When atomic Cl on the Ni-terminated δ-Ni2Si(100) surface (b < a < c setting, Cl coverage 1.9 nm⁻², lowest-energy site) is calculated with r2SCAN+rVV10 on rescaled rev-vdW-DF2 geometries (remark: the same calculation in rev-vdW-DF2 missed its lab check on pure metals; the clean slab may be magnetic), the E_ads of Cl vs. HCl(g) − ½ H2(g), negative if exothermic is -1.38 eV.